First-principles data

DFT (r2SCAN) run on Rh5Ga4Al (P4/mmm) finished: average interband contribution to Im(ε) in the 800–2500 nm range = 19
DFT (r2SCAN) run on Y₃MgIr₃Zn₂ (Amm2, #38) finished: Y-4d N(EF) per eV per Y atom = 0.55, Ir-5d N(EF) per eV per Ir atom = 0.30, Zn-3d N(EF) per eV per Zn atom = 0.009
r2SCAN+rVV10 run on Ba₅As₂PO (Cmc2₁, #36) finished: electron density-of-states effective mass = 5.5 mₑ, effective density of states for electrons at T = 300 K = 3.2e+20 per cm³, energy distance to the next-lowest conduction band with the same spin orientation = 0.00 eV, hole effective mass mh* = 1.1 mₑ, density of states effective mass of holes = 2.2 mₑ, VB effective density of states at 300 K = 8e+19 per cm³
DFT (r2SCAN) run on La₂PdAg (Amm2, #38) finished: palladium electric field gradient (Vzz) = -5.35 ×10²¹ V/m², EFG asymmetry parameter η at the Pd site = 0.85, magnitude of e²qQ/h at the Pd site = 85.3 MHz, maximum palladium nuclear quadrupole resonance (NQR) frequency = 23.1 MHz, silver electric field gradient (Vzz) = -5.45 ×10²¹ V/m², EFG asymmetry parameter η at the Ag site = 0.90
DFT (r2SCAN) run on Pr₂Zn₅Pb (Cmcm, #63) finished: density of states at the Fermi energy including spin-orbit interaction = 0.42 per eV per atom
r2SCAN+rVV10 run on Rb₂NbSe₂S (C2/m, #12) finished: heat of formation = -1.33 eV atom⁻¹
DFT (r2SCAN) run on BaCu(PO₄)Cl (P2₁2₁2₁, #19) finished: volume per atom = 15.6 Å³/atom
DFT (r2SCAN) run on NbCrP (Pnma) finished: worst-axis resistivity scaling figure of merit ρ0 × λ = 30.8 ×10⁻¹⁶ Ω m², spin polarization of the current = -37 %
hybrid DFT (HSE06) run on CaEuTi2N4 (Pmm2) finished: calculated lowest direct bandgap = 0.08 eV
r2SCAN+U run on Mn₆OF₁₁ (C2, #5) finished: VB effective density of states at 300 K = 1.4e+20 per cm³, energy separation to the next valence band of the same spin = 0.61 eV, energy separation between the spin-up and spin-down valence-band maxima = 0.70 eV
hybrid DFT (HSE06) run on CsLiHg₂Br₆ (R3̄, #148) finished: calculated lowest direct bandgap = 3.21 eV, calculated E_gap with SO coupling = 3.05 eV, calculated minimum direct band gap with spin-orbit coupling = 3.06 eV
DFT (r2SCAN) run on Sc6GeP2S3 (C2/m) finished: Sc-3d N(EF) per eV per Sc atom = 0.48, Ge-4s N(EF) per eV per Ge atom = 0.002, Ge-4p N(EF) per eV per Ge atom = 0.13, P-3p N(EF) per eV per P atom = 0.059, S-3p N(EF) per eV per S atom = 0.055
r2SCAN+rVV10 run on IrV2S6 (P-1) finished: K0 = 44 GPa
r2SCAN+rVV10 shifted to the HSE06 gap run on GeAsSe (C2/m, #12) finished: refractive index along the b axis at 589 nm = 3.19, 589 nm refractive index along an indicatrix axis inclined at 4° to a = 3.41, refractive index n for 589 nm light polarised almost normal to the a–b plane = 3.81
r2SCAN+rVV10 shifted to the HSE06 gap run on CsRbCuBr₄ (P2₁/m, #11) finished: calculated E_onset − Eg = 0.09 eV, threshold energy for direct absorption of 10 per micrometer = 1.68 eV, 589 nm absorption coefficient due to k-conserving transitions = 1.3 per μm, photovoltaic efficiency limit of a 0.5 μm film from direct optical transitions = 25.6 %
r2SCAN+rVV10 run on C₂H₉BKN (P2₁/c, #14) finished: effective mass of electrons = 0.82 mₑ